Calculated properties

[r²SCAN molecular dynamics] hafnium oxide (HfO2), recoil event initiated on the oxygen sublattice, m-phase (baddeleyite, a < b < c, β = 99°), PKA coordinated by 3 Hf, 192 atoms, T = 0 K, recoil along [-0.48 0.21 1] at 46° to a bonded-neighbour direction, passing 1.1 Å from the O atom 2.5 Å downrange, one trajectory, E_PKA = 88.7 eV (remark: the pseudopotentials are a few % off in the closest collision): kinetic energy of the primary knock-on atom at 313.81 fs = 0.42 eV, kinetic energy of the primary knock-on atom at 469.51 fs = 0.09 eV, kinetic energy of the primary knock-on atom at 702 fs = 0.21 eV
[r²SCAN molecular dynamics] N2OSi2, recoil event initiated on the silicon sublattice, sinoite structure (c < b < a), 3 N and 1 O neighbours, 200-atom cell, 0 K, knock-on about 3° from the line of one bond, heading away from that neighbour, 68° from a bonded-neighbour direction, polar angle 81° from c, line of flight 1.6 Å from the N atom 0.7 Å ahead, one 42.8 eV recoil event: kinetic energy of the primary knock-on atom at 3.28 fs = 39.72 eV, kinetic energy of the primary knock-on atom at 5.29 fs = 37.51 eV, kinetic energy of the primary knock-on atom at 7.35 fs = 35.53 eV, kinetic energy of the primary knock-on atom at 10.92 fs = 31.81 eV, kinetic energy of the primary knock-on atom at 16.25 fs = 26.67 eV, kinetic energy of the primary knock-on atom at 24.68 fs = 21.63 eV
[r²SCAN molecular dynamics] BN in F-43m, recoil event initiated on the boron sublattice, PKA coordinated by 4 N, 184-atom supercell, 0 K, recoil about 3° off [100] and 53° from the direction to a bonded neighbor, impact parameter 0.2 Å with the B atom 3.6 Å ahead, single trajectory, PKA energy 35.7 eV: kinetic energy of the primary knock-on atom at 22.55 fs = 0.11 eV, kinetic energy of the primary knock-on atom at 34.87 fs = 0.88 eV, kinetic energy of the primary knock-on atom at 51.11 fs = 0.85 eV, kinetic energy of the primary knock-on atom at 77.44 fs = 0.27 eV, kinetic energy of the primary knock-on atom at 115.86 fs = 0.17 eV, kinetic energy of the primary knock-on atom at 172.32 fs = 0.17 eV